* CuNi2Te2 [Pmm2], (012) surface, no spin: r²SCAN+rVV10 surface energy 0.6 J m⁻²
* ordered Mg0.8Zn0.2O [Cmcm]: r2SCAN formation energy -2.7 eV per atom
* ordered Cu3Ga0.75Al0.25 [Im-3m]: r2SCAN magnetic moment 0.0 μB per atom
* Pt2La2SiAs [Imm2], V_La^{0}: r2SCAN ΔM_tot per vacancy 0.00 μ_B